Calculated properties

At the HSE06 hybrid DFT level, Sc substituting for Si in quartz (SiO₂) (P3₂21) (total magnetic moment 2 μB for q = +1 and 1 μB for q = 0, metastable configuration at q = +1) (remark: the same atoms are lower as another defect; such values missed their lab check) shows an effective phonon energy ħΩ in charge state +1, along the +1/0 configuration coordinate of 42 meV, a Franck–Condon shift dFC in charge state 0, from the geometry of charge state +1 of 1.20 eV, a Huang-Rhys parameter for charge state 0, from the relaxed geometry of charge state +1 of 19, an effective phonon energy ħΩ in charge state 0, along the +1/0 configuration coordinate of 53 meV and an emission FWHM at 0 K for electron capture in charge state +1 of 0.59 eV.

At the DD-r2SCAN level, Ga substituting for Hf in HfZrO₄ (Pc) (total magnetic moment 2 μB for q = +1 and 1 μB for q = 0, metastable configuration at q = +1) (remark: the same atoms are lower as another defect; such values missed their lab check) shows an effective phonon energy ħΩ in charge state +1, along the +1/0 configuration coordinate of 27 meV, a Franck–Condon shift dFC in charge state 0, from the geometry of charge state +1 of 1.32 eV, a Huang-Rhys parameter for charge state 0, from the relaxed geometry of charge state +1 of 39, an effective phonon energy ħΩ in charge state 0, along the +1/0 configuration coordinate of 29 meV and an emission FWHM at 0 K for electron capture in charge state +1 of 0.54 eV.

At the DD-r2SCAN level, an interstitial F atom in baddeleyite-type HfO₂ (total magnetic moment 2 μB for q = +1 and 1 μB for q = 0, metastable configuration at q = 0) (remark: the same atoms are lower as another defect; such values missed their lab check) shows an effective phonon energy ħΩ in charge state +1, along the +1/0 configuration coordinate of 28 meV, a Franck–Condon shift dFC in charge state 0, from the geometry of charge state +1 of 1.64 eV, a Huang-Rhys parameter for charge state 0, from the relaxed geometry of charge state +1 of 49, an effective phonon energy ħΩ in charge state 0, along the +1/0 configuration coordinate of 30 meV and an emission FWHM at 0 K for electron capture in charge state +1 of 0.58 eV.

According to r2SCAN meta-GGA, an interstitial O atom in β-Si₃N₄ (total magnetic moment 1 μB for q = +1 and 0 μB for q = 0, metastable configuration at q = 0) (remark: such values missed their lab check) has an effective phonon energy ħΩ in charge state +1, along the +1/0 configuration coordinate of 58 meV, a Franck–Condon shift dFC in charge state 0, from the geometry of charge state +1 of 0.94 eV, a Huang-Rhys parameter for charge state 0, from the relaxed geometry of charge state +1 of 13, an effective phonon energy ħΩ in charge state 0, along the +1/0 configuration coordinate of 66 meV and an emission FWHM at 0 K for electron capture in charge state +1 of 0.67 eV.

According to HSE06 hybrid DFT, Ca on Zr's site in monoclinic ZrO2 (P21/c) (net spin 1 μB at charge -1 and 0 μB at charge -2) (remark: one charge is never the lowest (negative U); such values missed their lab check) has an effective phonon energy ħΩ in charge state -1, along the -1/-2 configuration coordinate of 36 meV, a Franck–Condon shift dFC in charge state -2, from the geometry of charge state -1 of 1.34 eV, a Huang-Rhys parameter for charge state -2, from the relaxed geometry of charge state -1 of 30, an effective phonon energy ħΩ in charge state -2, along the -1/-2 configuration coordinate of 41 meV and an emission FWHM at 0 K for electron capture in charge state -1 of 0.59 eV.

According to DD-r2SCAN, Co substituting for Ga in InGaZnO₄ (P2/m) (no cation disorder, net spin moment per supercell 3 μB in charge state +1 and 4 μB in charge state 0) (remark: the spin is unsure; such values missed their lab check) has an effective phonon energy ħΩ in charge state +1, along the +1/0 configuration coordinate of 38 meV, a Franck–Condon shift dFC in charge state 0, from the geometry of charge state +1 of 1.00 eV, a Huang-Rhys parameter for charge state 0, from the relaxed geometry of charge state +1 of 22, an effective phonon energy ħΩ in charge state 0, along the +1/0 configuration coordinate of 41 meV and an emission FWHM at 0 K for electron capture in charge state +1 of 0.55 eV.